Calculated properties

We ran r2SCAN+rVV10 on GdTe<sub>6</sub>Th [Pm] and found that its ΔE<sub>f</sub> is -1.02 eV/atom.